Calculated properties

Q: What does r²SCAN+SOC give for the neutral point defect W_In (13-fold site) in In3WTi4 in #123 (32-atom simulation cell)?
A: The DOS near E_F (about ±0.4 eV) is 0.710 states/eV per atom.

Q: What does HISS give for the neutral point defect C_i in Ru3TaSi2 in #123 (24-atom simulation cell)?
A: The DOS near E_F (about ±0.4 eV) is 0.231 states/eV per atom.